Simulation summary

monoclinic Al1 Co3 Ge2 Mo2 W1 (Pm) by HISS -> D(E) averaged from about 0.2 eV below to about 0.2 eV above E_F 0.496 states/eV per atom
tetragonal Cr1 In1 Pt6 (P4/mmm) by optB88-vdW -> D(E) averaged from about 0.2 eV below to about 0.2 eV above E_F 1.096 states/eV per atom, spin polarisation near the Fermi level 45.69 %, highest spin magnetic moment among all atomic sites 2.506 μ_B
tetragonal Cu8 Ga1 (I4/mmm), +1% [001] uniaxial strain by WC -> D(E) averaged from about 0.2 eV below to about 0.2 eV above E_F 0.320 states/eV per atom
rhombohedral S2 Sc1 Sr1 (R-3m), in the CaScS2 lattice by HSE12s -> D(E) averaged from about 0.2 eV below to about 0.2 eV above E_F 0.323 states/eV per atom, Fermi-surface average of v_F 6.643 10⁵ m/s, isotropic shear modulus μ (Hill approximation) 62.82 GPa, E_VRH 158.5 GPa, elastic constant C11 183.5 GPa, elastic constant C12 56.75 GPa
tetragonal Ni1 P2 U1 (P4/nmm), under biaxial strain of +1.5% in the (001) plane, other dimensions fixed by DFT-LDA -> D(E) averaged from about 0.2 eV below to about 0.2 eV above E_F 1.400 states/eV per atom, spin polarisation near the Fermi level 65.28 %, highest spin magnetic moment among all atomic sites 1.002 μ_B
InMn2Rh3 (P4/mmm) by DFT-LDA -> D(E) averaged from about 0.2 eV below to about 0.2 eV above E_F 0.682 states/eV per atom, spin polarisation near the Fermi level 70.61 %, highest spin magnetic moment among all atomic sites 3.356 μ_B
cubic Ca1 Zn1 (Pm-3m) by DFT (PBEsol) -> D(E) averaged from about 0.2 eV below to about 0.2 eV above E_F 0.662 states/eV per atom, Fermi-surface average of v_F 6.169 10⁵ m/s, isotropic shear modulus μ (Hill approximation) 24.31 GPa, E_VRH 60.04 GPa, elastic constant C11 58.54 GPa, elastic constant C12 27.40 GPa
monoclinic Cu2 Ni1 Ti1 (P2_1/m), (001) in-plane biaxial strain of +1% by DFT (r2SCAN) -> D(E) averaged from about 0.2 eV below to about 0.2 eV above E_F 0.595 states/eV per atom, strain energy per atom 2.101 meV/atom, avg. in-plane stress (+ = tension) 2.707 GPa